Simulation summary

Mo4S6SeTe in #156 by GFN1-xTB (tight binding) (remark: doubtful: it relaxed to a cell whose proportions differ from the given one's by over 8%) => directionally averaged hole effective mass (harmonic mean) 1.100 m₀, modulus of rigidity (Hill average) 27.68 GPa, E_VRH 71.17 GPa, C11 148.8 GPa, C12 29.57 GPa
titanium orthosilicate (TiSiO4) in #160 by GGA-PBE => formation enthalpy -2.90 eV atom⁻¹
ordered AlAs0.5P0.5 in #115, +1.5% [001] uniaxial strain by DFT-LDA (remark: without LO-TO splitting) => maximum zone-center phonon frequency (no LO-TO splitting) 416 cm-1
lutetium iron phosphide LuFe4P12 in #204 by r2SCAN meta-GGA (remark: doubtful: it includes the strain energy of another functional's geometry) => formation enthalpy -0.51 eV atom⁻¹
sodium silver oxide NaAgO in #216, biaxially strained by +2% in the (001) plane, cell otherwise fixed by PET-MAD-S 1.6 (machine-learned potential) => E(ε) − E(0) 6.000 meV/atom, average of the two in-plane principal stresses (tension taken as positive) 3.138 GPa
Si2CO6 in C2 by GGA-PBE => calculated lowest direct band-gap energy E_dir 6.468 eV
GaP in F-43m, on the lattice of GaAs by PET-OMat-S (machine-learned potential) => longitudinal acoustic velocity (polycrystalline average) 5.137 km s⁻¹, transverse wave speed cT in a polycrystalline solid 3.437 km s⁻¹, Debye temperature (elastic) 388.6 K; vs measured: unstrained GaP (F-43m): longitudinal speed of sound 6.32 km/s (298 K), transverse speed of sound 3.75 km/s; unstrained GaP (zincblende, F-43m): Debye temperature 445 K
sodium yttrium gold fluoride Na2YAuF6 in #225 by HSE06 hybrid DFT => calculated lowest direct band-gap energy E_dir 2.769 eV
Ru-Pt-Ag-Al compound Ru2PtAgAl in #107, +3% [110] uniaxial strain by GGA-PBEsol => near-Fermi-level density of states (DOS, window half-width ≈ 0.2 eV) 1.096 states/eV per atom, uniaxial normal stress (compression negative) 5.340 GPa
NbWS2Te2, sheet by r2SCAN meta-GGA => mean nearest-neighbor separation 2.529 angstrom, thickness excluding van der Waals radii 3.359 angstrom, a 3.464 angstrom, b-axis length 6.008 angstrom, average nearest-neighbor distance at the 3-coordinate Nb site 2.458 angstrom
Ru-Fe-Pt compound RuFe2Pt in #123 by MACE-MPA-0 (machine-learned potential) (remark: not the ground state) => V/N 13.8 Å³/atom
Au3Bi2PS6 in #164 by rev-vdW-DF2 => near-Fermi-level density of states (DOS, window half-width ≈ 0.4 eV) 0.254 states/eV per atom
SnHfSi2O8 in #44, biaxially strained by +0.8% in the (001) plane by r2SCAN meta-GGA => calculated lowest direct band-gap energy E_dir 3.683 eV
Ta-W-Mo compound TaW3Mo2 in #8, -3% [010] uniaxial strain by rSCAN => near-Fermi-level density of states (DOS, window half-width ≈ 0.2 eV) 0.403 states/eV per atom
ordered Mg0.5Zn0.5O in #156, ordered, space group P3m1, 25% unlike pairs by HSE06@PBE => calculated band gap 3.31 eV; vs measured: Mg0.5Zn0.5O (alloy): band gap 4.5 eV (film)
β-SnSe in Cmcm by GGA-PBE (remark: doubtful: it includes the strain energy of another functional's geometry) => formation enthalpy -0.43 eV atom⁻¹; vs measured: formation enthalpy -94.5 kJ/mol (β, 298 K)